Calculations on a zinc-blende InP(1 1 0) slab (space group F-43m, No. 216) (12.6 Å thick layer) with GGA-PBE yield an electron affinity of 4.19 eV. Measurements on it find an electron affinity of 4.38 eV (single crystal, (110) face, photoelectric threshold minus gap). Calculations on W3MoSe5Te3 (space group P3m1) with rev-vdW-DF2 yield a lattice constant a of 3.386 Å and a lattice constant c of 26.95 Å.